Computed values

amorphous InGaZnO4, Zn atom (bonded to 5 O; to 4 O without the defect; 3.90 Å from the defect) at interstitial H (charge -1; as a hydroxyl; nearest metals Zn at 2.4 Å, Zn at 2.6 Å, In at 2.8 Å, In at 2.8 Å and In at 2.9 Å); LAK on r²SCAN geometries (remark: such values missed their lab check; a learned potential made the glass; it may ionize in a larger cell; metals trap two of the electrons, and in HSE06 such forms are almost never as stable as charge +1); quadrupole coupling C_Q of ⁶⁷Zn -20.7 MHz